First-principles data

r²SCAN+rVV10 gives h-BN-like AlN with 8.33% La substitution on the cation sublattice, layers constrained to be planar (ε_xx = ε_yy = +3% referred to the wurtzite phase's (0001) plane, one SQS realization, Al₄₄La₄N₄₈) a Q_Bader(Al), mean of 2.51 e, a Q_Bader(La), mean of 1.77 e and a Q_Bader(N), mean of -2.45 e.
r²SCAN ΔSCF gives an In atom (with a share of the trapped electrons; neighbours O at 2.07, 2.22 and 2.26 Å; nearest metal In at 2.81 Å; 4.02 Å from the defect) at an O vacancy holding one H (charge -1; as H on metal; the missing O was bonded to 2 Ga and 1 Zn; nearest metals Ga at 1.8 Å, Zn at 2.0 Å, Ga at 2.8 Å, Zn at 3.1 Å and Zn at 3.6 Å) in low-density a-InGaZnO₄ model with ρ = 5.24 g·cm⁻³ (remark: not checked against measurements; a learned potential made the glass; it may ionize in a larger cell; metals trap two of the electrons, and in HSE06 such forms are almost never as stable as charge +1; without the cell's charged background, about 0.2 eV higher per unit of positive charge) a ΔBE(In 3d) relative to the In mean in the defect-free film of -0.54 eV.
transition-state theory on optB88-vdW//r²SCAN+rVV10 gives tetrakis(dimethylamido)hafnium adsorbed on a full inhibitor layer of isopropanol (bound by iPrOH → C3H7O* + ½ H2; 3.8 per nm²) on bare Ru(0001) (1.57 nm² cell) (remark: not checked against measurements; with estimated vibrations) a log10 k_des (k_des in s⁻¹) for desorption of the intact molecule at 150 °C of 11.1 and a log10 k_des (k_des in s⁻¹) for desorption of the intact molecule at 250 °C of 12.7.
DD-RSH-CAM predicts that substitutional P on the S site in 1T-hafnium disulfide [No. 164] (remark: this charge state isn't settled) has a shortest P–S separation, defect charge +3 of 2.13 Å, a distance of the P atom from the lattice site, charge +3 of 1.70 Å, a shortest P–Hf separation, defect charge 0 of 2.58 Å and a distance of the P atom from the lattice site, charge 0 of 0.06 Å.
PBEsol + Boltzmann transport with a constant mean free path predicts that HfGa [Pbcm] (r2SCAN structure, axes c < b < a) (remark: not checked against measurements) has an orbital contribution to the transverse MR ratio (3-axis avg., B·λ = 100 T·nm) of 2.8 %, an orbital contribution to the transverse MR ratio (3-axis avg., B·λ = 1000 T·nm) of 62 %, a longitudinal orbital magnetoresistance Δρ/ρ at Bℓ = 100 T nm, averaged over three axes of 1.2 % and a longitudinal orbital magnetoresistance Δρ/ρ at Bℓ = 1000 T nm, averaged over three axes of 16 %.
r2SCAN meta-GGA predicts that a free-standing wire, 1.24 nm across and running along [111], of tantalum [No. 229] (19 atoms per period) (remark: magnetic here, unlike the bulk, perhaps spuriously; functionals differ widely on its moments) has a maximum atomic magnetic moment of 0.30 Bohr magnetons, a minimum atomic magnetic moment m_min (negative when opposite to the largest moment) of -0.28 Bohr magnetons and a summed site magnetic moments Σm_i per 19-atom cell of 0.24 Bohr magnetons.
harmonic transition-state theory on RPBE//rev-vdW-DF2 gives the elementary step SiHCl* + * → SiH* + Cl* on Mo(321) a log10 k_f(200 °C) in s⁻¹ of 10.3, a log10 k_f(300 °C) in s⁻¹ of 10.6, a log10 k_f(400 °C) in s⁻¹ of 10.9 and a log10 of the site-normalized backward rate constant in s⁻¹ at unit coverages, 300 °C of 1.0.
CCSD(T)//ωB97X-D3(BJ) gives electron attachment to an isolated RuCl(NH₂) molecule with dissociation into neutral RuCl and the NH₂⁻ anion (remark: not checked against measurements) a 0 K thermochemical threshold energy of 2.47 eV.
r²SCAN+rVV10 predicts that the reaction Ga(C2H5)3(g) → Ga(C2H5)2* + C2H5* (dissociative adsorption) at the two atoms of one dimer (bare As and bare As) on clean GaAs(001) beta2(2x4) (dimer in the top layer, surface cell of 2.55 nm²) has a Ga-As bond length of the newly formed bond in the product of 2.49 Å and a C-As bond length of the newly formed bond in the product of 1.98 Å.
rev-vdW-DF2//r²SCAN+rVV10 predicts that the reaction H2O(g) → O(surface) + H2(g) on initially clean Cu(100) after adsorption of 3.9 O atoms per nm² (cell area 1.01 nm²) (remark: r2SCAN+rVV10 missed its lab check) has an average ΔE of reaction over the coverage range from zero to the present coverage of 0.37 eV.
binary-encounter-Bethe (BEB) theory on Hartree-Fock orbitals with an ωB97M-V threshold predicts that gaseous GeClBr3 (name: tribromochlorogermane) (remark: not checked against measurements) has a k_iz (Maxwellian, T_e = 2 eV) of 3.1e-16 m³/s, a k_iz (Maxwellian, T_e = 3 eV) of 3.1e-15 m³/s, a k_iz (Maxwellian, T_e = 5 eV) of 2.3e-14 m³/s and a k_iz (Maxwellian, T_e = 10 eV) of 1.2e-13 m³/s.
B3LYP-D4/C-PCM gives the third intermediate in the aqueous cleavage of the Si-N bond of Si(OSiH3)2(NH2)-NHSiH3 (a cluster model of silicon oxynitride) by acid hydrolysis with H3O⁺ (3 further explicit waters, etchant at 1 mol/L, associative path; at this point: adduct) a length of the Si–N bond to the leaving group of 1.966 Å.